Calculated properties

* monoclinic ZrO₂, Si at the Zr position: DD-RSH-CAM (remark: this charge state isn't settled) shortest Si–O bond length, q = 0 1.63 angstrom, Si dopant offset from the lattice site at q = 0 0.57 angstrom, shortest Si–O bond length, q = -1 1.64 angstrom, Si dopant offset from the lattice site at q = -1 0.69 angstrom, shortest Si–O bond length, q = -2 1.75 angstrom, Si dopant offset from the lattice site at q = -2 0.54 angstrom
* orthorhombic ordered Hf₀.₅Zr₀.₅O₂ in Cmmm, No. 65, Si at the Hf position: DD-RSH-CAM (remark: this charge state isn't settled) shortest Si–O bond length, q = -2 1.82 angstrom, Si dopant offset from the lattice site at q = -2 0.47 angstrom
* hexagonal La₂O₃ in P3̄m1, No. 164, Si interstitial: DD-RSH-CAM shortest Si–O bond length, q = +4 1.61 angstrom, shortest Si–O bond length, q = +2 1.68 angstrom, shortest Si–O bond length, q = 0 1.71 angstrom
* B-Ta2O5 in C2/c, Si on Ta's site: DD-RSH-CAM shortest Si–O bond length, q = +3 1.61 angstrom, Si dopant offset from the lattice site at q = +3 1.64 angstrom, shortest Si–O bond length, q = -1 1.71 angstrom, Si dopant offset from the lattice site at q = -1 0.15 angstrom